Computed values

PBEsol run on 4H-SiC [P63mc], interstitial N, 4H polytype, charge -1 (remark: from a small supercell, whose images affect the defect strongly) finished: 3rd shortest N–Si interatomic distance = 1.99 angstrom, N–Si bond-stretching force constant k (3rd closest Si atom) = 1.0 eV/Å², 2nd shortest N-C interatomic distance around N = 2.35 angstrom, N–C stretching force constant for the 2nd nearest C atom = 7.0 eV/Å², 4th shortest N–Si interatomic distance = 2.45 angstrom, bond-stretching force constant k between N and its 4th closest Si atom = 2.0 eV/Å²